First-principles data

Calculations on Fe3Ga (space group Fm-3m) (on the lattice of Fe3Si) with GGA-PBEsol yield a magnetic moment of 1.4 Bohr magnetons per atom.